Compound, Space group, Case, Functional, Remark, Result
LiF (100), -, "ligand transfer F* + SiHCl3 → Cl* + SiHFCl2, which hands Cl to a top Li atom (originally bonded to 5 F), 1.18 nm² cell", RPBE//r2SCAN+rVV10, r2SCAN+rVV10 missed its lab check on barriers; the saddle may be that of another motion, "Ea from the adsorbed state 0.86 eV; relative energy of the transition state, with the separated reactants as zero 1.10 eV; reverse barrier from the adsorbed products 0.91 eV; overall activation barrier including product desorption (maximum energy increase from any state to a subsequent one) 1.10 eV"
CCHCH2CHCCH2CH2CO on Pt(111), -, -, RPBE//rev-vdW-DF2, the same calculation in rev-vdW-DF2 missed its lab check, "formation energy E_f with respect to gaseous CH4, H2O and H2 10.21 eV"
aqueous cleavage of the Si-Si bond of SiH2(NH2)-SiH3 (a cluster model of silicon-rich nitride) by HF, -, "3 further explicit waters, etchant at 1 mol/L, associative path", ωB97M-V/SMD//B3LYP-D4, this method missed its lab check, "ΔE_elec of the reactant complex vs. separated reactants -45.8 kJ/mol; ΔE‡_el (separated reactants → TS1, Si-F bond formation) -48.4 kJ/mol; electronic energy of the first intermediate (adduct) relative to the separated reactants -103.0 kJ/mol; electronic energy of the adduct intermediate IM2 with respect to the separated reactants -59.9 kJ/mol; electronic energy of the third transition state relative to the separated reactants (Si-Si breaks) -20.8 kJ/mol; electronic energy of INT3 with respect to the isolated reactants, scissile bond broken and a new group attached to the central atom -31.9 kJ/mol"
(101)-oriented alpha-cristobalite SiO2 with 4.9 Q3 Si-OH surface sites per nm², -, "band of the C-C stretch of CH3 bonded to C (mixed with the skeletal bend at C bonded to three C and Hf; 2 modes per cell) at the reacting site after the step O-H* + Hf(MeCp)2Me(OMe) → O-Hf(MeCp)2Me* + MeOH, 1.6 nm² cell", rev-vdW-DF2, the product may have lower forms, mean bond distance of the stretching bonds 1.501 Å
sphalerite-type CdTe, -, "tellurium divacancy (v_Te–v_Te), charge 0, atom: Te with 4 Cd at 2.81 to 2.99 Å, 4.5 Å from the defect", r2SCAN, -, ground-state q_Bader(Te) -0.61 e; change in Te Bader charge relative to the perfect crystal -0.01 e
HfZrO4, Pc, "N on O's site next to Ti on Hf's site, polar orthorhombic phase, Hf and Zr in alternate (001) planes, charge 0, spin 1/2, on the O site with 2 Hf and 1 Zr at a mean 2.11 Å, about C1 symmetry, nucleus: Zr with 6 O at 2.02 to 2.27 Å and 1 N at 2.29 Å, 2.29 Å from the atom with the most spin", r2SCAN on HSE06 geometries, hardly checked against measurements for such a metal; this charge is never the stable one; the isotropic part lacks core polarization; in a test radical the isotropic part was over 25% off the all-electron value, "b(⁹¹Zr) (axial hf coupling, A∥ = a + 2b) -0.58 MHz"
transition state of the gas-phase ligand exchange V(N(CH3)2)4 + Si2H6 → VH(N(CH3)2)3 + CH3N(CH3)SiH2SiH3, -, doublet path, ωB97X-D3(BJ), -, d(V–N) of the breaking bond 2.05 Å; Mayer bond order for the V-N bond being cleaved 0.51; d(Si–H) of the breaking bond 1.60 Å; Mayer bond order for the Si-H bond being cleaved 0.57; length of the forming V–H bond 1.89 Å; Mayer's bond order for the nascent vanadium-hydrogen bond 0.33
reaction W(C6H6)2(g) + 12 O3(g) → W(s) + C6H6(g) + 6 CO2(g) + 3 H2(g) + 12 O2(g), -, -, ωB97M-V with measured sublimation enthalpies, this method missed its lab check, heat of reaction at 298 K (ΔH) -50.26 eV
ZnInGaO4, R3m, "Co on Zn's site, ordered model, charge +1, 4 unpaired electrons, no free-carrier scattering, 1e20 defects/cm³, averaged over directions", r2SCAN + T-matrix and Boltzmann transport, "this method missed its lab check on dopants that give free carriers; the defect's scattering is probably a little low; leaves out scattering by the defect's spin or reorientation; the change in the bonds probably reaches beyond the atoms calculated; the real, disordered material conducts heat much less well", κ_lat at 300 K with boundary scattering (L = 20 nm) 5.39 W m-1 K-1; κ_lat at 300 K with boundary scattering (L = 100 nm) 9.48 W m-1 K-1; κ_lat at 300 K with boundary scattering (L = 1000 nm) 15.9 W m-1 K-1
BN, F-43m, "interstitial Si, charge +2, no free-carrier scattering, 1e20 defects/cm³", r2SCAN + T-matrix and Boltzmann transport, this method missed its lab check on dopants that give free carriers; the defect's scattering is probably a little low, LTC at 300 K with the defect modelled as massless and altering only the interatomic force constants 246 W m-1 K-1
HfSiO4, I41/amd, "Co on Hf's site, in its lowest form at each charge", HSE06, the supercell may bias an open shell's anisotropy; not checked against measurements, "slope of the defect formation energy versus biaxial strain in the (001) plane (tensile positive) for charge state 0 110 meV/%; strain derivative of the defect formation energy for uniaxial stress along [100] (tensile strain positive), charge state 0, minimum over defect orientations 31 meV/%; highest slope of formation energy vs. tensile strain among defect orientations, uniaxial stress along [100], charge 0 74 meV/%"
a-In–Ga–Zn–O with cation ratio In:Ga:Zn = 1:3:6, -, "O atom (neighbours Ga at 1.89 Å (which has 5 O), Ga at 1.90 Å (3 O), In at 2.16 Å (6 O), Zn at 2.32 Å (5 O); 3.0 Å from the defect) at an O vacancy with one H 2.3 Å away (charge 0; as H on metal; the missing O was bonded to 1 Ga and 2 Zn; the metals nearest to the vacant site are Ga at 1.7 Å, Zn at 1.8 Å, Zn at 2.2 Å, Zn at 2.6 Å and Ga at 3.2 Å)", r2SCAN, not checked against measurements; a learned potential made the glass; this form is never the stable one in HSE06, ¹⁷O isotropic hyperfine coupling constant -39.9 MHz; ¹⁷O HFC tensor principal value of least magnitude -33.1 MHz; intermediate-magnitude ¹⁷O A-tensor principal component -33.2 MHz; ¹⁷O hyperfine coupling Azz (largest-magnitude principal value) -53.4 MHz
m-HfO2, -, "Si–Li complex (Si_Hf–Li_i), charge -1, atom: Si with 3 O at 1.71 to 1.77 Å and 1 Li at 2.21 Å, part of the defect", HSE06 ΔSCF on r2SCAN geometries, such values missed their lab check; the frozen core may make Si's shifts 10 to 20% too large, Si 2p BE shift referenced to the silicon-on-hafnium defect with charge 0 -3.28 eV
monoclinic ZrO2, -, "N incorporated on the O sublattice, on the O site with 3 Zr neighbours at a mean 2.09 Å, net spin 0 μB at charge +1 and 1 μB at charge 0", HSE06, one charge is never the lowest (negative U), donor level (0/+) above Ev 2.02 eV; donor ionization energy (0/+) 3.27 eV
single Co atom adsorbed on a pseudomorphic Nb bilayer on Mo(110), -, -, transition-state theory on RPBE with r2SCAN+rVV10's prefactor, not checked against measurements; functionals disagree on its spin; the added element's arrangement is assumed, per-path rate constant for hopping in the lowest-barrier direction at 25 °C 2.1e+06 s⁻¹; per-path rate constant for hopping in the lowest-barrier direction at 100 °C 3.1e+07 s⁻¹; per-path rate constant for hopping in the lowest-barrier direction at 250 °C 6.7e+08 s⁻¹; per-path rate constant for hopping in the lowest-barrier direction at 400 °C 3.7e+09 s⁻¹
transition state of the gas-phase protolysis Ru(Me-amd)2(CO)2 + (CH3)2NNH2 → Ru(CH3N(CH3)NH)(Me-amd)(CO)2 + HMe-amd, -, "singlet path; HMe-amd: N,N'-dimethylacetamidine, Me-amd: N,N'-dimethylacetamidinate", ωB97X-D3(BJ), -, d(Ru–N) of the breaking bond 2.16 Å; Mayer bond order for the Ru-N bond being cleaved 0.42; d(H–N) of the breaking bond 1.28 Å; Mayer bond order for the H-N bond being cleaved 0.57; length of the forming Ru–N bond 2.10 Å; Mayer's bond order for the nascent ruthenium-nitrogen bond 0.64
VN, P-6m2, "Ag diffusion via vacancies, on V's site, paired with a vacancy of V", r2SCAN, this method missed its lab check; a structure wasn't relaxed in its final electronic state, Ea for diffusion at constant cv 2.14 eV
interstitial O in a stack of amorphous Al2O3 between TiN(001) electrodes, -, "2.1 Å inside the electrode from interface 1, 8.6×10¹³ per cm²", LAK, one site in one model; the defect moves or rebonds away from this site; includes a wider rearrangement of the stack; only its sign was checked against measurements, Δφbn (positive if EWF rises) -0.08 eV
second transition state in the aqueous cleavage of the Si-H bond of Si-H on the dimer of a nine-atom cage cut from Si(100) and capped with H (a cluster model of silicon) by NH2O⁻, -, "3 further explicit waters, etchant at 1 mol/L, associative path; at this point: Si-H breaks and H transfer", ωB97M-V/SMD//B3LYP-D4, -, WBI(Si–H_leaving) 0.04; intrinsic atomic orbital (IAO) charge on the Si center 0.53 e; charge of the departing H atom in the intrinsic atomic orbital basis -0.40 e
reaction N2* → 2 N* on Al-terminated D023-ZrAl3(110), -, -, r2SCAN+rVV10//rev-vdW-DF2, the same calculation in rev-vdW-DF2 missed its lab check, "forward barrier Ea,fwd, referenced to the adsorbed reactant 0.28 eV; ETS relative to the gas-phase reactant -0.35 eV"
4H-SiC (space group P6₃mc) in which Mn replaces 6.25% of the C atoms (3.0×10²¹ cm⁻³), -, "periodic array of neutral dopants, site beside 4 Si (hexagonal), at the undoped r2SCAN lattice, site symmetry m, no spin-orbit coupling", LAK on r2SCAN geometries, "not checked against measurements; another form is close in energy, and other methods may prefer it; the conduction band edge is ill-defined", "dopant-induced shift of the lowest split conduction-band-edge level in the minority spin channel -0.699 eV; minority-spin spectral weight of the lowest CBM sublevel 22 %; shift of the second-lowest minority-spin CBM-derived level upon doping 0.073 eV; spectral weight of the second-lowest minority-spin level derived from the conduction-band edge 22 %; shift upon doping of the third-lowest split CB-edge level, spin-minority 0.216 eV; w3 of the split conduction band minimum (minority spin) 29 %"
bixbyite In2O3, Ia-3, "N on O's site next to a vacancy of In, charge +1, spin 1/2, on the In site with 6 O at a mean 2.19 Å, about C1 symmetry, nucleus: In with 5 O at 2.08 to 2.22 Å, 3.43 Å from the atom with the most spin", r2SCAN on HSE06 geometries, "this charge is never the stable one; the sign means little, as η is near 1", CQ(¹¹⁵In) 137 MHz
adsorbate-free Co(0001), -, "C atom (bonded to 3 H and C) of intact adsorbed BuSH, coverage 1.19 per nm²", r2SCAN on r2SCAN+rVV10 geometries, "at best metastable, as a reacted form is lower; the hole is probably overscreened in this small cell", q_Bader(C) with the core hole (hole charge included) -1.10 e; Bader electron gain ΔN of the adsorbate in response to core ionization (overestimates the transferred charge) 0.40
La2Si2O7 with an amorphous structure, -, "one N2 molecule, at one cell's lowest site, centred 1.54 Å from the nearest atom of the undisturbed glass, closest contact N to La 2.73 Å, at rest", r2SCAN+rVV10, a learned potential made the glass; bonds of the glass change, harmonic vibrational frequency of the guest's highest mode with the glass atoms frozen 2510 cm-1; 2nd highest harmonic frequency of the guest (host atoms fixed) 250 cm-1; 3rd highest harmonic frequency of the guest (host atoms fixed) 220 cm-1; rigid-host harmonic frequency ω of guest mode 4 (in descending order of frequency) 190 cm-1; rigid-host harmonic frequency ω of guest mode 5 (in descending order of frequency) 140 cm-1; rigid-host harmonic frequency ω of guest mode 6 (in descending order of frequency) 130 cm-1
gas-phase reaction MoCl2I2 + HI → MoClI3 + HCl, -, -, transition-state theory with Eckart tunneling on ωB97M-V//ωB97X-D3(BJ), "this method missed its lab check on rates; part of the path wasn't followed, so the barrier may be higher", "log10 P_rxn (per collision, T = 100 °C, high-pressure limit) -10.8; log10 P_rxn (per collision, T = 200 °C, high-pressure limit) -9.4; log10 P_rxn (per collision, T = 300 °C, high-pressure limit) -8.4; log10 P_rxn (per collision, T = 400 °C, high-pressure limit) -7.7"
diamond cubic Si, -, "Te at a substitutional site, charge +2", HSE06 (partly with r2SCAN force constants) + T-matrix, not checked against measurements, "lowest resonant phonon-scattering frequency, sharp or broad, from the scattering phase shifts 2.8 THz"
C_Si + F near the 4H-SiC/SiO2 interface (polar faces), -, "0.8 Å into the 4H-SiC from interface 1, the Si face, (0001), of 4H-SiC against SiO2", HSE06, one site in one model; includes a wider rearrangement of the stack; not checked against measurements, "BE vs. free F atom (EF at 4H-SiC VB edge, positive = bound) 5.41 eV"
an antiparallel bilayer of CdI2-type ZnCl2 on GaS sliding from AbbA BaC to AbbA CbA stacking, -, "sites lettered from the bottom, anions in capitals, strained to a common lattice", r2SCAN+rVV10, not checked against measurements, in-plane lattice constant 3.559 Å; in-plane biaxial strain of the GaS layer -0.49 %; biaxial strain of the CdI2-type ZnCl2 layer 0.92 %; change in electrostatic potential difference across the slab (vacuum above minus vacuum below) 11.5 mV; 2D ferroelectric polarization (half the magnitude of the out-of-plane dipole change per area on switching) 0.051 pC/m; interlayer binding energy (in AbbA BaC stacking) 13.78 meV/Å²
Cl substituting for Co at the coincidence interface of Si-terminated CoSi2(111) with bcc Ta(110), -, "one solute atom per 1.22 nm², matched at 5:8 surface cells, rotated by 24.7°, Ta strained by 0.5% and -1.5%", RPBE, "not checked against measurements; an idealized interface, with no sites tried inside the Ta; the solute relaxes over 1 Å off that site", energy of the solute at its most stable segregation site minus that on a substitutional site in bulk CoSi2 -0.71 eV
amorphous Ga-Zn oxide (Ga:Zn = 1:1), -, "O atom (neighbours Ga at 1.83 Å (which has 5 O), Ga at 1.90 Å (5 O), Zn at 2.18 Å (6 O)), defect-free, quenched sample 4, 1 eV broadening, energy scale calibrated to ZnO's measured peak", r2SCAN with a full core hole, not checked against measurements; a learned potential made the glass, oxygen K-edge photoabsorption cross section at peak 1 of 2 1.24 Mb; cross section at the 2nd of 2 maxima in the O K-edge NEXAFS 0.57 Mb
HBr adsorbate on a Sc/Si-terminated ScSi(010) slab (bulk axes c < a < b), -, -, r2SCAN+rVV10//rev-vdW-DF2, "the same calculation in rev-vdW-DF2 missed its lab check on binding energies; some starts fell apart, so it may be short-lived", harmonic free energy of adsorption at 10 Pa and 200 °C 0.57 eV; harmonic free energy of adsorption at 10 Pa and 300 °C 0.78 eV; harmonic free energy of adsorption at 10 Pa and 400 °C 0.98 eV
glassy Ga2O3, -, "O atom (neighbours Ga at 1.81 Å (which has 4 O), Ga at 1.87 Å (5 O), Ga at 2.01 Å (5 O); 2.74 Å from the defect) at an O vacancy with one H 2.1 Å away (charge 0; as H on metal; the missing O was bonded to 2 Ga; the metals nearest to the vacant site are Ga at 1.2 Å, Ga at 2.2 Å, Ga at 3.2 Å, Ga at 3.5 Å and Ga at 3.5 Å)", HSE06 on r2SCAN geometries, a learned potential made the glass; this form is never the stable one in HSE06, atomic s spin population ρs in the PAW sphere 0.004 electrons; p-electron spin moment of the atom within its PAW sphere 0.025 electrons